Calculated properties

compound; symmetry; case; functional; remark; result
hexagonal C1 Ga1 Nb1 Ti1; P6_3mc; -; PBEsol; -; density of states within about 0.4 eV of the Fermi level 0.334 states/eV per atom
cubic Mn1 Ni3 Te4; P-43m; -; MS1; not the ground state; "density of states within about 0.4 eV of the Fermi level 0.743 states/eV per atom; spin polarisation near the Fermi level 9.36 %; largest spin moment on one atom 3.449 μB"
rhombohedral Ga2 Rh1 Sc4 Zn1; R-3m; neutral zinc on the gallium site (Zn_Ga), periodic cell with 32 atoms; r2SCAN; -; density of states within about 0.4 eV of the Fermi level 0.495 states/eV per atom
orthorhombic PtSi; -; -; LDA; -; density of states within about 0.4 eV of the Fermi level 0.231 states/eV per atom
tetragonal Al1 Co1 Ga4; I4/mcm; substitutional zinc on the aluminum site (Zn_Al), sublattice concentration 1/4; r2SCAN; -; density of states within about 0.4 eV of the Fermi level 0.405 states/eV per atom
tetragonal Al1 Pb1 Y4 Zn4; P4/m; -; HSE06; doubtful; density of states within about 0.4 eV of the Fermi level 0.470 states/eV per atom
Mn5Si3-type Zr5Si3; -; -; PBEsol; -; density of states within about 0.4 eV of the Fermi level 0.506 states/eV per atom
LaCuO3; R-3c; Ni substituting for Cu, 1 in 8; r2SCAN; -; density of states within about 0.4 eV of the Fermi level 0.231 states/eV per atom
monoclinic Sn1 Te8 Ti1 Zr2; P2/m; -; rVV10; -; "density of states within about 0.4 eV of the Fermi level 0.484 states/eV per atom; shear modulus (Hill average) 13.52 GPa; Young's modulus (Hill average) 35.26 GPa; Poisson's ratio (Hill average) 0.304"
hexagonal O1 Pb3 Zr5; P6_3/mcm; neutral zirconium vacancy (V_Zr) (17-fold site), periodic cell with 36 atoms; WC; -; density of states within about 0.4 eV of the Fermi level 0.560 states/eV per atom
cubic ordered Hf0.5Zr0.5Fe2; F-43m; neutral zirconium vacancy (V_Zr), periodic cell with 24 atoms; LDA; -; "density of states within about 0.4 eV of the Fermi level 1.087 states/eV per atom; spin polarisation near the Fermi level -7.14 %; net spin moment of the cell 23.14 μB; largest spin moment on one atom 1.789 μB"
tetragonal ordered Ti3Mo0.5W0.5Fe2; I4/mmm; -; PBEsol; -; "density of states within about 0.4 eV of the Fermi level 0.707 states/eV per atom; energy of mixing from Ti3MoFe2 and Ti3WFe2 in the P4/mmm structure 1.670 meV/atom"
Zr3NO; R-3; -; HSE06; -; density of states within about 0.4 eV of the Fermi level 0.340 states/eV per atom
tetragonal Au1 Co2 Hf5; I4/mcm; neutral native hafnium interstitial (Hf_i), periodic cell with 32 atoms; HSE06; -; density of states within about 0.4 eV of the Fermi level 0.623 states/eV per atom
orthorhombic Cu6 Ga1 Mn1; Amm2; substitutional cobalt on the copper site (Co_Cu) (site 2 of 4), sublattice concentration 1/24; PBEsol; -; "density of states within about 0.4 eV of the Fermi level 0.447 states/eV per atom; net spin moment of the cell 0.035 μB; largest spin moment on one atom 3.633 μB"
In2Bi2Te5; P-3m1; -; r2SCAN+rVV10; doubtful; density of states within about 0.4 eV of the Fermi level 0.337 states/eV per atom
Y2PdGa; P4/mmm; Ge substituting for Ga, 1 in 8; GAM; -; density of states within about 0.4 eV of the Fermi level 0.665 states/eV per atom
δ-Al3Ni2; P-3m1; Co substituting for Ni, 1 in 18; r2SCAN+rVV10; -; density of states within about 0.4 eV of the Fermi level 0.278 states/eV per atom
tetragonal Al3 Ru2; I4/mmm; substitutional indium on the ruthenium site (In_Ru), sublattice concentration 1/10; rVV10; -; density of states within about 0.4 eV of the Fermi level 0.300 states/eV per atom
cubic Au; Im-3m; -; r2SCAN-L; -; density of states within about 0.4 eV of the Fermi level 0.277 states/eV per atom
La3Pt7Ag2; C2/m; neutral La vacancy (20-fold site), 36-atom cell; HSE06; -; density of states within about 0.4 eV of the Fermi level 0.407 states/eV per atom
C15 TiCr2; -; substitutional vanadium on the chromium site, sublattice concentration 1/16; PBEsol; -; density of states within about 0.4 eV of the Fermi level 0.689 states/eV per atom
hexagonal B1 Rh6 Sn4; P6_3/mmc; neutral tin vacancy (V_Sn) (site 1 of 3), periodic cell with 44 atoms; HSE06; -; density of states within about 0.4 eV of the Fermi level 0.277 states/eV per atom
cubic As1 Cu3 Se4; P-43m; substitutional phosphorus on the arsenic site (P_As), sublattice concentration 1/8; PBEsol; -; density of states within about 0.4 eV of the Fermi level 0.433 states/eV per atom
güggenite (MgCu2O3); -; -; r2SCAN-L; -; density of states within about 0.4 eV of the Fermi level 0.355 states/eV per atom
tetragonal Mg2 Ti1 Zr2; I4/mmm; neutral magnesium vacancy (V_Mg), periodic cell with 65 atoms; HSE06; -; density of states within about 0.4 eV of the Fermi level 0.559 states/eV per atom
hexagonal Co1 Pb3 Zr5; P6_3/mcm; substitutional aluminum on the cobalt site (Al_Co), sublattice concentration 1/4; LDA; -; density of states within about 0.4 eV of the Fermi level 0.848 states/eV per atom
trigonal S8 Ta2 V1 W1; P3m1; substitutional antimony on the sulfur site (Sb_S) (site 6 of 8), sublattice concentration 1/24; LDA; -; "density of states within about 0.4 eV of the Fermi level 0.667 states/eV per atom; spin polarisation near the Fermi level -0.73 %; net spin moment of the cell 0.815 μB; largest spin moment on one atom 0.243 μB"
monoclinic Ge1 Ni3 Pd1 Pt1 Si3; Pm; -; vdW-DF2; -; density of states within about 0.4 eV of the Fermi level 0.415 states/eV per atom
cubic Cr1 W1; Pm-3m; substitutional vanadium on the tungsten site, x_V = 6.25%; PBEsol; -; density of states within about 0.4 eV of the Fermi level 0.561 states/eV per atom
orthorhombic Au1 Rh3 Zn4; Pmmm; substitutional nickel on the zinc site (Ni_Zn) (next to 4 Au and 4 Rh), sublattice concentration 1/16; HSE06; -; density of states within about 0.4 eV of the Fermi level 0.286 states/eV per atom
tetragonal Ga4 In1 La2 Pt3; P-4m2; neutral native platinum interstitial (Pt_i), periodic cell with 30 atoms; BEEF-vdW; -; density of states within about 0.4 eV of the Fermi level 0.518 states/eV per atom